Simulation summary

fluorinated anatase TiO2(101), with 5.2 terminal F and 5.2 bridging F per nm², C atom (bonded to 3 H and C) of intact adsorbed EtOH, coverage 0.86 per nm²
functional: r²SCAN ΔSCF on r²SCAN+rVV10 geometries
remark: its lab check passed, but had no case like this
C 1s core-level binding energy (CLBE, from the surface's pre-adsorption vacuum level, aligned to one measured peak): 291.23 eV

aluminum nitride, Li-H pair (Li_{Al}–H_{i}), charge 0, spin 1/2, about Cs symmetry, nucleus: N with 3 Al at 1.89 to 1.93 Å and 1 Li at 2.10 Å, with the most spin
functional: DD-PBE0 on HSE06 geometries
isotropic ¹⁴N hfcc: 19.2 MHz
dipolar hyperfine coupling T of ¹⁴N (A∥ = A_iso + 2T): 35.1 MHz
e²Qq/h (¹⁴N): 5.61 MHz
N↑ − N↓ in the atom's Voronoi cell: 0.749 electrons

the aqueous cleavage of the Si-O bond of Si(C(CH3)3)(OH)2-OSiH3 (a cluster model of a low-k film or a silane's monolayer) by H3PO4, 3 further explicit waters, etchant at 1 mol/L, an alternative to the lowest path found, associative path
functional: PBE0-D3(BJ)/SMD//B3LYP-D4
remark: this method missed its lab check
Δ‡G at 25 °C (greatest increase from the reactants or any preceding local minimum): 97.6 kJ mol⁻¹

cleavage of CNH* into CN* + H* on a D0₂₃ ZrAl3(110) slab terminated by Al
functional: harmonic transition-state theory on RPBE//rev-vdW-DF2
log10 of the forward rate constant in s⁻¹ at 200 °C: 6.2
log10 of the forward rate constant in s⁻¹ at 300 °C: 7.5
log10 of the forward rate constant in s⁻¹ at 400 °C: 8.4
log10 of the reverse rate constant in s⁻¹ at 300 °C, per site at unit coverages: -0.3

ordered Hf0.5Zr0.5O2 (space group Pc, no. 7), Al-W pair (Al_{Zr}–W_{Hf}), polar orthorhombic phase, Hf and Zr in alternate (001) planes, charge 0, spin 1/2, about C1 symmetry, nucleus: Al with 5 O at 1.81 to 2.06 Å, part of the defect, 3.86 Å from the atom with the most spin
functional: PBEsol on HSE06 geometries
aluminum-27 nuclear quadrupole coupling eQV_zz/h: 6.74 MHz
N↑ − N↓ in the atom's Voronoi cell: 0.000 electrons

reconstructed variant of F-bearing amorphous Al2O3, recoil ejection of AlF from the surface, collective outward surface-normal recoil of 21.05 eV on AlF with its co-shared ligands, 4 Al-O, 1 Al-F and 1 F-Al substrate bonds, Al 2.99 Å below the highest atom, 1.11 nm² cell, 0 K, one trajectory, ejecta = kicked atoms and ligands that came along, less those that separated
functional: r²SCAN molecular dynamics
remark: a learned potential made the glass
drag-back force on the escaping fragment at 5.82 fs: 5.45 eV/Å
drag-back force on the escaping fragment at 12.01 fs: 6.22 eV/Å
drag-back force on the escaping fragment at 17.57 fs: 6.23 eV/Å
drag-back force on the escaping fragment at 24.92 fs: 6.01 eV/Å
drag-back force on the escaping fragment at 33.44 fs: 5.59 eV/Å
drag-back force on the escaping fragment at 44.22 fs: 4.57 eV/Å

Y-doped cubic SrTiO3 (Pm-3m) with 12.5% of the Sr sites substituted (2.1×10²¹ cm⁻³), periodic dopants in the neutral charge state, lattice vectors of the r2SCAN-relaxed undoped host, spin-orbit effects omitted
functional: r²SCAN
remark: not checked against measurements; forms that distort the whole host were lower
folding-corrected band slope dE/dk at the Fermi surface relative to the undoped band's: 0.96
band-unfolding weight on the Fermi surface: 99 %
contribution of yttrium orbitals to the band on the Fermi surface (FS): 0.6 %
projected weight of the undoped band on the atom to be replaced, at the Fermi surface: 0.1 %

amorphous multicomponent oxide with In, Ga and Zn cations in a mole ratio of 3:1:1, O atom (neighbours Zn at 1.90 Å (which has 4 O), Zn at 1.91 Å (5 O), In at 2.01 Å (4 O); 1.8 Å from the defect) at an O vacancy with one H 4.0 Å away (charge -1; as H on metal; the missing O was bonded to 2 In and 2 Zn; the metals nearest to the vacant site are Ga at 1.6 Å, In at 1.6 Å, Zn at 2.1 Å, Ga at 3.2 Å and Zn at 3.4 Å)
functional: LAK on r²SCAN geometries
remark: such values missed their lab check; a learned potential made the glass; it may ionize in a larger cell; metals trap two of the electrons, and in HSE06 such forms are almost never as stable as charge +1
C_Q(¹⁷O): 5.04 MHz
η (EFG): 0.17

dissociation of adsorbed CH3CH2I into adsorbed CH3CHI and H on CH3-precovered Ru(0001) (5.9 CH3 per nm²), A = 1.02 nm²
functional: optB88-vdW//rev-vdW-DF2
remark: the same calculation in rev-vdW-DF2 missed its lab check on clean surfaces' barriers; the barrier may be too high, as the path starts above the reactants' lowest state
ETS − EIS, with the adsorbed reactant as initial state: 1.03 eV

wurtzite ZnO (space group P63mc), Si on Zn's site next to a vacancy of O, net spin 1 μB at charge +3 and 0 μB at charge +2
functional: HISS
remark: one charge is never the lowest (negative U); the pair isn't bound at some charges; such values missed their lab check
full width at half maximum of the emission band at 0 K for electron capture at charge +3: 0.35 eV
emission FWHM at 0 K for hole capture in charge state +2: 0.44 eV

otherwise hydrogen-covered silicon (001)-(2×1) surface, reaction SiH2I2(g) → SiH2I* + I* (dissociative adsorption) at neighbouring atoms of two dimers in one row (bare Si and bare Si), surface supercell of 2.36 nm²
functional: rev-vdW-DF2//r²SCAN+rVV10
remark: r2SCAN+rVV10 missed its lab check on barriers; a barrierless path may exist
Ea from the adsorbed state: 0.02 eV
ETS − E(separated reactants): -0.70 eV
reverse barrier height Eb,rev: 2.13 eV
overall activation energy, largest rise from any state to a later one: 0.02 eV

amorphous Si3N4 with 4.3 NH2 and 4.3 NH per nm², band of the antisymmetric C-H stretch of CH3 bonded to N (the 2nd highest in wavenumber of 3 such; 4 modes per cell) at the reacting site after the step N-H* + Hf(NMe2)4 → N-Hf(NMe2)3* + HNMe2, 1.2 nm² cell
functional: PBEsol
remark: one small patch, and a learned potential made the glass; the product may have lower forms
mean bond distance of the stretching bonds: 1.106 Å

rhombohedral ordered PbZr0.5Ti0.5O3 (space group R3m, no. 160), Mn substituting for Zr (Mn_{Zr})
functional: r²SCAN with HSE06 band edges
remark: not converged with the cell's size; less sure for a partly filled d or f shell; the host's gap is unsure; this method missed its lab check
ε(2+/0) − Ev: 0.38 eV
Ec − ε(2+/0): 3.50 eV

reaction Cu(iPr-amd)* → Cu* + iPr-amd* on Al/Cu-terminated θ-CuAl2(101), iPr-amd: N,N'-diisopropylacetamidinate
functional: optB88-vdW//rev-vdW-DF2
remark: the same calculation in rev-vdW-DF2 missed its lab check; the saddle has no imaginary mode on a rigid slab
ETS − EIS, with the adsorbed reactant as initial state: 0.42 eV
transition-state energy referenced to the vapour-phase reactant: -4.11 eV

second transition state in the aqueous oxidation of the Si-As bond of SiH2(OH)-AsH2 (a cluster model of arsenic-doped silicon) by H2SO5, 3 further explicit waters, etchant at 1 mol/L, its parts already together, multistep oxidation; at this point: Si-O forms and Si-As breaks
functional: B3LYP-D4/C-PCM
r(Si–As_leaving): 2.447 Å
imaginary-mode frequency νi (magnitude): 129 cm-1
forming Si–O bond distance: 2.144 Å
angle between the incoming and leaving groups at the reaction center: 77 °

interstitial H near the interface of pseudomorphic Al0.5Ga0.5N on GaN(0001), 2.7 Å into the GaN from interface 1, the Ga face, (0001), of GaN against Al0.5Ga0.5N, bonded to 1 N at charge +1, bonded to 3 Ga at charge -1
functional: TASK
remark: one site in one model; shallow levels aren't counted; its depth differs with its charge
stable charge state at the VBM of GaN: 1 e
q (EF at GaN CBM): -1 e

polar orthorhombic (Pca21) Hf0.5Zr0.5O2 with Mg on 6.25% of the cation sites and compensating vacancies on 3.12% of the O sites, Hf15Zr15Mg2O62 SQS (one configuration), (111) film strained biaxially by 0%, collective polarization reversal, anions crossing the cation planes, Pbcm-mediated
functional: HSE06 on r²SCAN+rVV10 geometries
calculated bandgap energy (at the transition state): 4.88 eV

α-cristobalite SiO2(101) surface with 4.9 single silanol groups per nm², band of the O-H stretch of hydrogen-bonded OH bonded to Hf and Si (one mode per cell) at the reacting site after the step O-HfCl3* + H2O2 → O-HfCl2(OOH)* + HCl (earlier: HfCl4 binds at O-H and loses Cl as HCl), simulation cell of 1.6 nm²
functional: r²SCAN+rVV10
remark: not checked against measurements; the product may have lower forms
IIR per cell (E ⊥ surface): 14 km/mol

S_Si at the NiSi2(111) (Si-terminated)/TaN(0001) (WC-type, Ta-terminated) coincidence interface, solute substitution for Si at a distance of 2.6 Å from the interface plane, one solute per 0.88 nm², 7:12 surface-cell coincidence, 10.9° rotation, strain on TaN -1% and -1%
functional: r²SCAN
remark: not checked against measurements; an idealized interface, with no sites tried inside the TaN
E_seg relative to a substitutional site in bulk NiSi2 (negative if bound): -0.34 eV

amorphous Ga-Zn-O with Ga:Zn = 1:2, O atom (bonded to 1 Ga and 3 Zn; to 1 Ga and 2 Zn without the defect; 3.87 Å from the defect) at interstitial H (charge -1; as a hydroxyl; nearest metals Zn at 2.4 Å, Zn at 2.5 Å, Zn at 2.6 Å, Zn at 2.6 Å and Ga at 3.2 Å)
functional: r²SCAN
remark: not checked against measurements; a learned potential made the glass; metals trap two of the electrons, and in HSE06 such forms are almost never as stable as charge +1; includes a lasting rearrangement of the glass; without the cell's charged background, about 0.2 eV higher per unit of positive charge; with the core hole its sign may differ
initial-state contribution to the O 1s binding energy shift from the average over O atoms in the defect-free film: -0.43 eV
initial-state O 1s core-level shift (CLS) from the same atom's binding energy in the pristine structure: -0.35 eV

cubic tantalum (space group Im-3m, no. 229), free-standing wire, 2.04 nm across and running along [100],, 60 atoms per unit cell, T = 300 K, transport along the wire axis
functional: RPBE on rescaled r²SCAN geometries
remark: not checked against measurements
ballistic conductance: 54.4 G₀
ballistic conductance per unit cross-sectional area: 1.26 ×10¹⁵ S/m²
ballistic conductance per unit area relative to bulk: 0.724
conductivity normalised by its bulk value at the same constant τ: 0.548

amorphous Ga-Zn oxide (Ga:Zn = 5:1), 15 non-hydroxyl O atoms (those within 4 Å of the defect) at interstitial H (charge +1; as a hydroxyl; nearest metals Ga at 2.5 Å, Ga at 2.6 Å, Ga at 3.1 Å, Ga at 3.4 Å and Ga at 3.5 Å)
functional: r²SCAN
remark: not checked against measurements; a learned potential made the glass; without the cell's charged background, about 0.2 eV higher per unit of positive charge
initial-state contribution to the mean oxygen 1s binding-energy shift from the same atoms in the absence of the defect: 0.18 eV

monoclinic zirconia (space group P21/c, no. 14), Sc-Ta pair (Sc_{Zr}–Ta_{Zr}), charge +1, spin 1/2, about C1 symmetry, nucleus: Ta with 7 O at 1.94 to 2.22 Å, part of the defect, 4.83 Å from the atom with the most spin
functional: DD-PBE0 on HSE06 geometries
remark: transition-metal guests' couplings missed their lab check; the PAW potential made test molecules' isotropic parts too large; the isotropic part lacks core polarization
Fermi contact term of the ¹⁸¹Ta hyperfine coupling: -0.83 MHz

4H-silicon carbide, Mg-P pair (Mg_{Si}–P_{Si}), 4H host, +1 charge state, spin-1 center on two quasi-cubic Si sites, symmetry close to C1
functional: PBEsol on HSE06 geometries
integrated spin density summed over all C sites: 1.77 electrons
integrated spin density summed over all Mg sites: 0.08 electrons
integrated spin density summed over all P sites: 0.00 electrons
integrated spin density summed over all Si sites: 0.14 electrons

zircon-type hafnium silicate, Ti-vacancy pair (Ti_{Hf}–V_{Si}), charge -1, spin 1/2, about C2v symmetry, nucleus: Hf with 8 O at 2.12 to 2.18 Å, 2.14 Å from the atom with the most spin
functional: HSE06
N↑ − N↓ in the atom's Voronoi cell: -0.014 electrons
spin-up minus spin-down p occupation in the atom's PAW sphere: -0.001 electrons
integrated d spin density inside the atomic PAW sphere: -0.016 electrons

amorphous In2O3, In atom (bonded to 4 O; 3.47 Å from the defect) at interstitial H (charge -1; as a hydroxyl; nearest metals In at 2.5 Å, In at 2.6 Å, In at 2.8 Å, In at 2.9 Å and In at 3.0 Å)
functional: LAK on r²SCAN geometries
remark: such values missed their lab check, which had only other elements; a learned potential made the glass; it may ionize in a larger cell; metals trap two of the electrons, and in HSE06 such forms are almost never as stable as charge +1; includes a lasting rearrangement of the glass
¹¹⁵In nuclear quadrupole coupling constant (C_Q): -260 MHz

gallium nitride, Be-Mg pair (Be_{Ga}–Mg_{Ga}), spin state with total moment 1 μB for defect charge -1 and 0 μB for defect charge -2
functional: HISS
remark: the pair isn't bound at some charges; such values missed their lab check
vertical luminescence energy for conduction-band electron capture, initial defect charge -1: 1.86 eV
Franck-Condon photoionization energy for electron release from charge -2: 3.50 eV
vertical PL energy, valence band hole captured by the defect at q = -2: 0.56 eV
Franck-Condon photoionization energy for hole release from charge -1: 2.20 eV

gas-phase ligand exchange between Al(CH3)2Cl and SiCl(CH3)3 to form Al(CH3)Cl2 and Si(CH3)4
functional: transition-state theory with Eckart tunneling on PBE0-D3(BJ)//ωB97X-D3(BJ)
remark: not checked against measurements
log₁₀[k∞(100 °C)/(cm³ molec⁻¹ s⁻¹)]: -27.2
log₁₀[k∞(200 °C)/(cm³ molec⁻¹ s⁻¹)]: -24.7
log₁₀[k∞(300 °C)/(cm³ molec⁻¹ s⁻¹)]: -23.1
log₁₀[k∞(400 °C)/(cm³ molec⁻¹ s⁻¹)]: -21.9

TaSi2 (space group P6222), free-standing 0.37 nm thick (10-10) film, 5 atomic layers, both faces Si-terminated and cut 0.66 Å above the next Si layer, 300 K, current along [1-210]
functional: PBEsol on rescaled r²SCAN geometries
remark: not checked against measurements
conductance per unit width in the ballistic limit: 2.96 G₀/nm
ballistic conductance per unit cross-sectional area: 0.624 ×10¹⁵ S/m²
ballistic conductance per unit area relative to bulk: 1.67
conductivity normalised by its bulk value at the same constant τ: 1.79

(CH3)2NNH2 adsorbed on Mo(110) with an O precoverage of 10.7 nm⁻², A = 1.12 nm²
functional: rev-vdW-DF2
remark: this method missed its lab check on clean surfaces; the layer rearranges into a higher form than its reference, and a lower one may exist; the layer has a lower arrangement that the search missed
ΔE_ads (negative for stable adsorption): -1.96 eV
change in adsorbate binding energy from the clean surface (positive = weakened, negative = strengthened): -0.18 eV

gas-phase protolysis MoCp2Cl2 + CH3OH → Mo(CH3O)CpCl2 + CpH
functional: ωB97X-D3(BJ)
remark: spin-contaminated
ΔS‡(298 K, 1 bar) relative to separated reactants on the singlet surface: -176.3 J/(mol K)
ZPE contribution to ΔH‡ relative to the separated reactants on the singlet surface: -11.1 kJ mol⁻¹

hydroxylated HfO2(-111) (monoclinic) with 2.3 terminal OH, 2.3 bridging OH and 2.3 H2O per square nanometre, reaction O-H* + AlMe2(OiPr) → O-AlMe(OiPr)* + CH4 (first ligand exchange), surface supercell of 1.31 nm²
functional: r²SCAN+rVV10
length of the newly formed Al-O bond in the product: 1.74 Å